Simulation summary

amorphous Si4O5N2, one Ne atom, at one cell's bottleneck, in a ring of 6 Si, 1 N and 5 O atoms, centred 2.07 Å from the nearest atom of the undisturbed glass, closest contact Ne to O 2.35 Å, at the transition state by r2SCAN+rVV10 (remark: a learned potential made the glass) => highest harmonic frequency from the guest-only partial Hessian 320 cm-1, 2nd highest harmonic vibrational wavenumber of the guest in the rigid glass 210 cm-1
Si32P4O74 model of phosphosilicate glass with one phosphorus atom per eight silicon atoms, one He atom, at one cell's bottleneck, in a ring of 12 Si, 1 P and 13 O atoms, centred 2.22 Å from the nearest atom of the undisturbed glass, closest contact He to O 2.33 Å, at the transition state by r2SCAN+rVV10 (remark: the glass is a bond-switching model) => highest harmonic frequency from the guest-only partial Hessian 380 cm-1, 2nd highest harmonic vibrational wavenumber of the guest in the rigid glass 290 cm-1
normal-density amorphous SiO2 generated by bond switching, one CO molecule, at one cell's bottleneck, in a ring of 7 Si and 7 O atoms, centred 2.18 Å from the nearest atom of the undisturbed glass, closest contact C to O 2.46 Å, at the transition state by r2SCAN+rVV10 (remark: the glass is a bond-switching model) => highest harmonic frequency from the guest-only partial Hessian 2150 cm-1, 2nd highest harmonic vibrational wavenumber of the guest in the rigid glass 350 cm-1, 3rd highest harmonic frequency of the guest (host atoms fixed) 270 cm-1, 4th highest harmonic frequency of the guest (host atoms fixed) 210 cm-1, 5th highest harmonic frequency of the guest (host atoms fixed) 130 cm-1
amorphous SiN:H containing 20 at.% hydrogen (modeled as Si44N62H26), one CH4 molecule, at one cell's lowest site, centred 2.1 Å from the nearest atom of the undisturbed glass, closest contact H to H 1.76 Å, at rest by r2SCAN+rVV10 (remark: the glass is a bond-switching model) => highest harmonic frequency from the guest-only partial Hessian 3220 cm-1, 2nd highest harmonic vibrational wavenumber of the guest in the rigid glass 3180 cm-1, 3rd highest harmonic frequency of the guest (host atoms fixed) 3140 cm-1, 4th highest harmonic frequency of the guest (host atoms fixed) 3030 cm-1, 5th highest harmonic frequency of the guest (host atoms fixed) 1540 cm-1, 6th highest harmonic frequency of the guest (host atoms fixed) 1530 cm-1
SiO2 (amorphous, Si:OH = 6:1, model formula Si36O75H6), one H2 molecule, at one cell's lowest site, centred 2.94 Å from the nearest atom of the undisturbed glass, closest contact H to O 2.71 Å, at rest by r2SCAN+rVV10 (remark: the glass is a bond-switching model) => highest harmonic frequency from the guest-only partial Hessian 4370 cm-1, 2nd highest harmonic vibrational wavenumber of the guest in the rigid glass 270 cm-1, 3rd highest harmonic frequency of the guest (host atoms fixed) 230 cm-1, 4th highest harmonic frequency of the guest (host atoms fixed) 140 cm-1, 5th highest harmonic frequency of the guest (host atoms fixed) 120 cm-1
amorphous SiC:H with a hydrogen content of 42 at.% (simulation cell Si40C44H60), one triplet O2 molecule, at one cell's bottleneck, centred 1.66 Å from the nearest atom of the undisturbed glass, closest contact O to H 1.99 Å, at the transition state by r2SCAN+rVV10 (remark: the glass is a bond-switching model; the search can miss sites where the gas takes an electron or reacts) => highest harmonic frequency from the guest-only partial Hessian 1580 cm-1, 2nd highest harmonic vibrational wavenumber of the guest in the rigid glass 260 cm-1, 3rd highest harmonic frequency of the guest (host atoms fixed) 200 cm-1, 4th highest harmonic frequency of the guest (host atoms fixed) 170 cm-1, 5th highest harmonic frequency of the guest (host atoms fixed) 130 cm-1
porous OSG (SiCOH) with CH3/Si = 2/3 (Si27C18O45H54 cell), one H2O molecule, at one cell's lowest site, centred 2.37 Å from the nearest atom of the undisturbed glass, closest contact H to O 2.02 Å, at rest by r2SCAN+rVV10 (remark: the glass is a bond-switching model) => highest harmonic frequency from the guest-only partial Hessian 3810 cm-1, 2nd highest harmonic vibrational wavenumber of the guest in the rigid glass 3700 cm-1, 3rd highest harmonic frequency of the guest (host atoms fixed) 1620 cm-1, 4th highest harmonic frequency of the guest (host atoms fixed) 460 cm-1, 5th highest harmonic frequency of the guest (host atoms fixed) 370 cm-1, 6th highest harmonic frequency of the guest (host atoms fixed) 320 cm-1
a-C:H network whose H atomic fraction is 36% (represented by C96H54), one CH4 molecule, at one cell's bottleneck, in a ring of 17 C atoms, centred 1.57 Å from the nearest atom of the undisturbed glass, closest contact H to H 1.51 Å, at the transition state by r2SCAN+rVV10 (remark: the glass is a bond-switching model; a lower path may be missing) => 7th highest harmonic frequency of the guest (host atoms fixed) 1350 cm-1, 8th highest harmonic frequency of the guest (host atoms fixed) 1340 cm-1, 9th highest harmonic frequency of the guest (host atoms fixed) 1320 cm-1, 10th highest harmonic frequency of the guest (host atoms fixed) 710 cm-1, 11th highest harmonic frequency of the guest (host atoms fixed) 470 cm-1, 12th highest harmonic frequency of the guest (host atoms fixed) 470 cm-1
borophosphosilicate glass (BPSG) with 3 B and 2 P atoms per 14 Si atoms (Si28B6P4O75 cell), one CH4 molecule, at one cell's bottleneck, in a ring of 5 Si, 2 B and 7 O atoms, centred 1.98 Å from the nearest atom of the undisturbed glass, closest contact H to O 2.03 Å, at the transition state by r2SCAN+rVV10 (remark: the glass is a bond-switching model; bonds of the glass change; counted from a lower form of the glass) => highest harmonic frequency from the guest-only partial Hessian 3380 cm-1, 2nd highest harmonic vibrational wavenumber of the guest in the rigid glass 3260 cm-1, 3rd highest harmonic frequency of the guest (host atoms fixed) 3230 cm-1, 4th highest harmonic frequency of the guest (host atoms fixed) 3100 cm-1, 5th highest harmonic frequency of the guest (host atoms fixed) 1590 cm-1, 6th highest harmonic frequency of the guest (host atoms fixed) 1580 cm-1
organosilicate glass (SiCOH) with CH3/Si = 1 (Si22C22O33H66 model), one Ar atom, at one cell's bottleneck, centred 1.78 Å from the nearest atom of the undisturbed glass, closest contact Ar to H 2.56 Å, at the transition state by r2SCAN+rVV10 (remark: the glass is a bond-switching model) => highest harmonic frequency from the guest-only partial Hessian 160 cm-1, 2nd highest harmonic vibrational wavenumber of the guest in the rigid glass 110 cm-1
amorphous phase of Ta3N5, one H2O molecule, at one cell's lowest site, centred 2.05 Å from the nearest atom of the undisturbed glass, closest contact H to N 1.62 Å, at rest by r2SCAN+rVV10 (remark: a learned potential made the glass; bonds of the glass change; for the intact gas, which may also react with the glass) => highest harmonic frequency from the guest-only partial Hessian 2660 cm-1, 2nd highest harmonic vibrational wavenumber of the guest in the rigid glass 2560 cm-1, 3rd highest harmonic frequency of the guest (host atoms fixed) 1540 cm-1, 4th highest harmonic frequency of the guest (host atoms fixed) 1000 cm-1, 5th highest harmonic frequency of the guest (host atoms fixed) 920 cm-1, 6th highest harmonic frequency of the guest (host atoms fixed) 810 cm-1
amorphous phase of Al3O3N, one He atom, at one cell's lowest site, centred 2.26 Å from the nearest atom of the undisturbed glass, closest contact He to O 2.33 Å, at rest by r2SCAN+rVV10 (remark: a learned potential made the glass) => highest harmonic frequency from the guest-only partial Hessian 510 cm-1, 2nd highest harmonic vibrational wavenumber of the guest in the rigid glass 310 cm-1, 3rd highest harmonic frequency of the guest (host atoms fixed) 240 cm-1
amorphous Si36N22C28H54 (SiCN:H, [H] = 39 at.%), one Ne atom, at one cell's lowest site, centred 2.33 Å from the nearest atom of the undisturbed glass, closest contact Ne to H 2.34 Å, at rest by r2SCAN+rVV10 (remark: the glass is a bond-switching model) => highest harmonic frequency from the guest-only partial Hessian 70 cm-1, 2nd highest harmonic vibrational wavenumber of the guest in the rigid glass 60 cm-1, 3rd highest harmonic frequency of the guest (host atoms fixed) 50 cm-1
a-Si:H with 10 at.% H (H12Si108 model), one NH3 molecule, at one cell's bottleneck, centred 1.72 Å from the nearest atom of the undisturbed glass, closest contact H to H 1.70 Å, at the transition state by r2SCAN+rVV10 (remark: a learned potential made the glass; for the intact gas, which may also react with the glass; what the saddle joins is unconfirmed; a lower path may be missing; the top is approximate, as no saddle converged) => highest harmonic frequency from the guest-only partial Hessian 3550 cm-1, 2nd highest harmonic vibrational wavenumber of the guest in the rigid glass 3510 cm-1, 3rd highest harmonic frequency of the guest (host atoms fixed) 3410 cm-1, 4th highest harmonic frequency of the guest (host atoms fixed) 1650 cm-1, 5th highest harmonic frequency of the guest (host atoms fixed) 1580 cm-1, 6th highest harmonic frequency of the guest (host atoms fixed) 1100 cm-1
organosilicate glass (SiCOH) with CH2 as a quarter of its bridges (modelled as Si32C16O48H32), one HCl molecule, at one cell's lowest site, centred 2.61 Å from the nearest atom of the undisturbed glass, closest contact H to O 2.00 Å, at rest by r2SCAN+rVV10 (remark: the glass is a bond-switching model) => highest harmonic frequency from the guest-only partial Hessian 2680 cm-1, 2nd highest harmonic vibrational wavenumber of the guest in the rigid glass 460 cm-1, 3rd highest harmonic frequency of the guest (host atoms fixed) 430 cm-1, 4th highest harmonic frequency of the guest (host atoms fixed) 100 cm-1, 5th highest harmonic frequency of the guest (host atoms fixed) 70 cm-1, 6th highest harmonic frequency of the guest (host atoms fixed) 50 cm-1
fluorosilicate glass (SiOF) with 7% F (modelled as Si36F8O68), one Ne atom, at one cell's lowest site, centred 2.93 Å from the nearest atom of the undisturbed glass, closest contact Ne to O 2.94 Å, at rest by r2SCAN+rVV10 (remark: the glass is a bond-switching model) => highest harmonic frequency from the guest-only partial Hessian 80 cm-1, 2nd highest harmonic vibrational wavenumber of the guest in the rigid glass 60 cm-1, 3rd highest harmonic frequency of the guest (host atoms fixed) 60 cm-1